{"formula": "ordered In₀.₅Ga₀.₅Sb", "sg": "P3m1", "xc": "DFT-PBEsol", "formation enthalpy [eV per atom]": -0.07}